RhAl (rhodium aluminide) (Pm-3m), vacancies created by randomly removing Al atoms, c = 11.8/100 per lattice site, or 24% relative to Al sites only, static ions, directional average by r2SCAN + Kubo-Greenwood on PBEsol geometries (remark: not checked against measurements) → residual resistivity 35.6 μΩ cm, residual resistivity per defect concentration 3.0 μΩ cm per % of sites
MoSi2 (moly disilicide) (I4/mmm), silicon atoms randomly occupying molybdenum lattice sites, c = 12.2/100 per lattice site, or 37% relative to Mo sites only, static ions, directional average by LDA + Kubo-Greenwood on PBEsol geometries (remark: not checked against measurements; the host has few or slow carriers, so it may be off severalfold; the lattice partly rebuilt itself on relaxing) → residual resistivity 198 μΩ cm, residual resistivity per defect concentration 16 μΩ cm per % of sites